| Formula | Symmetry | Method | Remark | Formation energy [eV per atom] |
|---|---|---|---|---|
| InSiTe3 | No. 162 | SevenNet-l3i5+D3(BJ) (machine-learned potential) | - | -0.2 |
| AlC2Hf5 | No. 187 | r2SCAN | - | -0.7 |
| Fe4Ga | I4/m | r2SCAN | doubtful: it includes the strain energy of another functional's geometry | 0.0 |
| Ag3In2 | No. 70 | LAK | doubtful: it includes the strain energy of another functional's geometry | 0.1 |
| Al2PtTi | No. 123 | HSE06 | doubtful: it includes the strain energy of another functional's geometry | -0.8 |
| BiGaTe3 | No. 160 | PBEsol | - | 0.0 |
| Ga3Pt2Y2 | No. 12 | SevenNet-l3i5 (machine-learned potential) | - | -0.9 |
| Be2ZnHg5S8 | C2 | PBEsol | - | -0.5 |
| Cd2InSn | No. 11 | r2SCAN | - | 0.1 |
| Ag2TiN2 | P-3m1 | PET-MAD-S 1.6 (machine-learned potential) | - | -0.3 |
| PbSe3SnZn | No. 156 | PBEsol | - | -0.4 |
| AlBMn | No. 12 | PBEsol | - | -0.3 |
| Cd2Pd6B | Fm-3m | LDA | doubtful: it includes the strain energy of another functional's geometry | -0.4 |
| BaIn2O4 | I4/mmm | PBEsol+D3(BJ) | - | -2.0 |
| C2V3 | No. 63 | SevenNet-0 (machine-learned potential) | - | -0.6 |
| As3BiPd4Sr2 | No. 115 | HSE06 | doubtful: it includes the strain energy of another functional's geometry | -0.8 |
| LaAuZn | Pnma | r2SCAN+SOC | doubtful: it includes the strain energy of another functional's geometry | -0.8 |
| Bi2HfP2Ti3 | No. 156 | PBEsol | - | -0.8 |
| Ge2NbO6 | No. 162 | mBEEF | - | -2.1 |
| As3B4InP2 | No. 44 | PBEsol | - | 0.0 |
| In2SnSi3O11 | P1 | r2SCAN+D3(BJ) | - | -2.3 |
| MoRu4Al3 | P4/mmm | LAK | - | -0.7 |
| FePd3Ag | Cmcm | HSE06 | doubtful: it includes the strain energy of another functional's geometry | -0.2 |
| TiMoCo4Ag2 | P-4m2 | MACE-MPA-0 (machine-learned potential) | - | 0.3 |